We ran ωB97M-V//r2SCAN+rVV10 on the reaction Ge-H* + SiHCl3 → Ge-SiHCl2* + HCl on dimerized (100) face of Si₀.₅Ge₀.₅ (2×1 reconstruction, every dimer atom singly H-terminated) (1.22 nm² of surface per supercell) (remark: r2SCAN+rVV10 missed its lab check on barriers; one random arrangement of the alloy; other bonds change too) and found that its activation energy from the adsorbed state is 1.96 eV and its transition-state level, with the zero of energy at the separated reactants is 1.56 eV.
We ran HSE06-D3(BJ)//r2SCAN+rVV10 on the reaction SiH2Cl2(g) → SiHCl2* + H* (dissociative adsorption) at two bonded surface atoms (bare Ge and bare Ge) on otherwise H-covered Ge(110) (1.36 nm² cell) (remark: r2SCAN+rVV10 missed its lab check on barriers) and found that its activation barrier relative to the adsorbed state is 0.80 eV, its ΔE‡ measured from the infinitely separated reactants is 0.25 eV, its activation energy of the reverse reaction is 2.17 eV and its overall reaction barrier, maximum energy rise from any state to a subsequent state is 0.80 eV.
When the reaction Si-CH3 + NH3 → Si-NH2 + CH4 of one molecule with one Si-CH3 bond in amorphous SiCN:H dielectric whose H atomic fraction is 39% (represented by Si₃₆N₂₂C₂₈H₅₄) (mean of representative bonds, n = 3) is calculated with r2SCAN on r2SCAN+rVV10 geometries (remark: barely checked against measurements; the glass is a bond-switching model; probably about 0.2 eV too low, to judge by coupled cluster on molecules; at some sites it includes the molecule's move from another atom, where it may react more easily), the barrier to reaction from the molecule's energetically most favourable state beside the bond is 1.34 eV.
When the reaction Si2H6 → SiH3* + SiH3* on buckled-dimer p(2×2) phase of the clean (100) face of silicon (1.18 nm² of surface per supercell) is calculated with HSE06-D3(BJ)//r2SCAN+rVV10 (remark: r2SCAN+rVV10 missed its lab check on barriers; a lower path may exist; an approximate top, which may be no true saddle), the activation energy from the adsorbed state is 0.80 eV and the transition-state level, with the zero of energy at the separated reactants is -0.04 eV.